| compound | space group | case | functional | remark | isotropic ²⁷Al hyperfine coupling a [MHz] | axial ²⁷Al hyperfine coupling b (A∥ = a + 2b) [MHz] |
|---|---|---|---|---|---|---|
| 2H-aluminum nitride | - | Al-site Mo (MoAl), charge +2, spin 1/2, about Cs symmetry, nucleus: Al with 4 N at 1.86 to 1.94 Å, 3.21 Å from the atom with the most spin, mean of 2 alike | PBEsol on HSE06 geometries | the isotropic part lacks core polarization | 21.7 | 2.07 |
| α-alumina | R$\bar{3}$c, rhombohedral | Ir interstitial (Ir$_{\mathrm{i}}$), charge 0, spin 1/2, about C1 symmetry, nucleus: Al with 6 O at 1.85 to 1.97 Å, 4.11 Å from the atom with the most spin | HSE | this charge is never the stable one; the isotropic part lacks core polarization | 17.8 | 1.48 |